Simulation summary

## unsupported (011) nanosheet comprising 8 cationic layers of orthorhombic Pca21-Hf0.5Zr0.5O2, polar axis c, Hf and Zr in alternate planes, with 1 × (F⁻ added on the positive face and O replaced by F on the negative face) per 37 Å² cell
LDA on r2SCAN+rVV10 geometries results
remark: not checked against measurements
surface energy per unit area (mean of both faces, relative to the crystal and free HF and H2O at 0 K): 1.07 J/m2
energy with respect to the bulk monoclinic (P21/c) phase and isolated HF and H2O molecules at 0 K: 357.6 meV per cation
parent bulk phase energy with the monoclinic (P21/c) bulk set to zero: 43.3 meV per cation
vacuum level on the side the polarization points toward minus that on the opposite side: 1.87 eV

## t-HfO2 (100) slab in vacuum (P42/nmc, 8 cation layers), indexed on a 3.6 × 3.6 × 5.2 Å cell, with 1 × (3 O replaced by 2 N) on each face per 37 Å² cell
one-shot HSE06 on r2SCAN+rVV10 orbitals and geometries results
remark: not checked against measurements; it may have no barrier to the lower form; only metastable
surface energy per unit area (mean of both faces, relative to the crystal and free NH3 and H2O at 0 K): 3.22 J/m2
energy with respect to the bulk monoclinic (P21/c) phase and isolated NH3 and H2O molecules at 0 K: 1078.2 meV per cation

## a free-standing (110) film of 6 cation layers cut from tetragonal (P42/nmc) ZrO2, indexed on a 3.6 × 3.6 × 5.2 Å cell, at +1.5% biaxial strain, bare, held to its symmetry
LDA on r2SCAN+rVV10 geometries results
remark: not checked against measurements; keeps its phase only while its symmetry is held
surface energy per unit area (mean of both faces, relative to the equally strained crystal): 2.22 J/m2
formation energy from unstrained monoclinic (P21/c) bulk: 735.3 meV per cation
absolute vacuum-level difference between the two surfaces: 0.00 eV

## a free-standing (110) film of 4 cation layers cut from rutile (P42/mnm) TiO2, at -2% biaxial strain, bare
PBEsol on r2SCAN+rVV10 geometries results
remark: not checked against measurements
surface energy per unit area (mean of both faces, relative to the equally strained crystal): 0.44 J/m2
absolute vacuum-level difference between the two surfaces: 0.00 eV